Calculated properties

bare TiN(100), reaction [CH3O]* + Ru(dmbd)(CO)3 → [CH3O]Ru(dmbd)(CO)2* + CO (Ru(dmbd)(CO)3 = tricarbonyl(2,3-dimethylbutadiene)ruthenium) at a full inhibitor layer of trimethoxy(propyl)silane (bound by Si(nPr)(OMe)3 → SiC5H13O2* + CH3O*; 1.7 per nm²), less one molecule per cell,, 1.78 nm² cell
functional: r2SCAN+rVV10
remark: not checked against measurements; a spectator ligand has slipped on or left its metal; its electronic state is in doubt
net reaction energy with reactants and products at infinite separation: 0.97 eV

the reaction Si(CH3)2(OH)* → Si(CH3)2* + OH* on Mo(110)
functional: optB88-vdW//rev-vdW-DF2
remark: not checked against measurements
reaction energy relative to isolated adsorbed species, without coadsorbate interactions: -0.15 eV

bare Cu(111), reaction RuO4 → RuO3* + O* at a full inhibitor layer of pyrrole (bound by pyrrole → C4H4N* + ½ H2; 4.0 per nm²), less one molecule per cell,, 1.48 nm² cell
functional: r2SCAN+rVV10
remark: not checked against measurements; a structure isn't fully relaxed
reaction energy with the products still adsorbed, referenced to the separated reactants: -2.90 eV

(2×1) Si(100) with F on every dimer atom, one each, etch step (*Si)2(*SiF)Si• + F2(g) → (*Si)2(*SiF)SiF + F(g) (the dangling bond taking F from F2), lateral cell area of 1.18 nm²
functional: r2SCAN+rVV10
remark: not checked against measurements; other bonds change too
reaction energy ΔE = E(separated products) − E(separated reactants): -4.04 eV

bond scission of adsorbed CH2CH(CH2)O that gives CH2CHCH2* and O* on iridium (211)
functional: optB88-vdW//rev-vdW-DF2
remark: not checked against measurements
reaction energy relative to isolated adsorbed species, without coadsorbate interactions: -1.43 eV

the reaction CH3C(C)CH3* → CH3C(C)CH2* + H* on Ru(0001)
functional: r2SCAN+rVV10//rev-vdW-DF2
remark: not checked against measurements
reaction energy relative to isolated adsorbed species, without coadsorbate interactions: -0.39 eV

the reaction Zn(C2H5)(acac)* → Zn(C2H5)* + acac* on Ni(111), acac: acetylacetonate
functional: rev-vdW-DF2
remark: this method puts whole depositions too far uphill
reaction energy relative to isolated adsorbed species, without coadsorbate interactions: -0.14 eV

CHC* + O* → C2* + OH* step on the (111) surface of Rh
functional: rev-vdW-DF2
remark: not checked against measurements
reaction energy relative to isolated adsorbed species, without coadsorbate interactions: 0.85 eV

the reaction Al(C2H5)Cl* → Al(C2H5)* + Cl* on Al-terminated Al3Ta(110)
functional: RPBE//rev-vdW-DF2
remark: this method puts whole depositions too far uphill
reaction energy relative to isolated adsorbed species, without coadsorbate interactions: 0.37 eV

a-SiO2 (4.1 OH/nm²), reaction O-H* + SiH(NMe2)3 → O-Si(NMe2)3* + H2 (SiH(NMe2)3 = tris(dimethylamino)silane), lateral cell area: 1.45 nm²
functional: rev-vdW-DF2//r2SCAN+rVV10
remark: not checked against measurements; one patch of a glass that a learned potential made; the slab has a lower form
reaction energy with the products still adsorbed, referenced to the separated reactants: -1.77 eV
net reaction energy with reactants and products at infinite separation: -1.68 eV
overall reaction energy, separated reactants to separated products (annealed surface): -1.80 eV
energy required to desorb the gaseous product: 0.09 eV

NH3(a) → NH2(a) + H(a) on NiSi(111)-Ni/Si
functional: rev-vdW-DF2
remark: not checked against measurements
reaction energy relative to isolated adsorbed species, without coadsorbate interactions: -0.48 eV

Ta(NH3)Br4* → Ta(NH3)Br3* + Br* on the N-terminated ε-TaN(10-11) surface
functional: r2SCAN+rVV10//rev-vdW-DF2
remark: this method puts whole depositions too far uphill
reaction energy relative to isolated adsorbed species, without coadsorbate interactions: -1.32 eV

the reaction SiHCH3* → SiCH3* + H* on Co/Si-terminated CoSi(100)
functional: rev-vdW-DF2
remark: not checked against measurements
reaction energy relative to isolated adsorbed species, without coadsorbate interactions: 0.29 eV